DFT results

Within WC, Cs2TeCl4Br2 (I4/mmm) is found to have a bulk modulus of 12 GPa. Within DFT-PBEsol, BaSrAg2Te2F2 (P4mm) is found to have a bulk modulus of 51 GPa. Al2GeS (I-42d) was studied in DFT-PBEsol, where its bulk modulus equals 66 GPa. Within DFT-r2SCAN, TaGaSe4 (P2/c, no. 13) is found to have a bulk modulus of 37 GPa. Ti2S3Te (Pmn21, no. 31) was studied in rVV10, where its bulk modulus equals 33 GPa. Nb5Ta3 (P4/mmm, no. 123) was studied in DFT-PBEsol, where its bulk modulus equals 193 GPa. Within MACE-MPA-0 (machine-learned potential), AuPdPt2Sr8 (P-1, no. 2) is found to have a bulk modulus of 16 GPa. RbNaZn2P2 (P4mm) was studied in DFT-PBEsol, where its bulk modulus equals 29 GPa. Zr4AuGe (I422) was studied in DFT-HSE06, where its bulk modulus equals 125 GPa. Within DFT-PBEsol, InMnAgTe3 (P1, no. 1) is found to have a bulk modulus of 43 GPa. Within PET-OMat-S+D3(BJ) (machine-learned potential), Zn3HgMgS5 (R3m, no. 160) is found to have a bulk modulus of 67 GPa. Within DFT-PBEsol, Ca3GeO5 (P-43m, no. 215) is found to have a bulk modulus of 103 GPa. Au5Al3 (P4/mmm) was studied in DFT-PBEsol, where its bulk modulus equals 151 GPa. Within rVV10, Hg3As2Br2 (P-1, no. 2) is found to have a bulk modulus of 23 GPa. LaTiGaGe2 (I-4m2) was studied in DFT-PBEsol, where its bulk modulus equals 91 GPa. Al6IrLa (P4/mmm, no. 123) was studied in PET-MAD-S 1.6 (machine-learned potential), where its bulk modulus equals 94 GPa.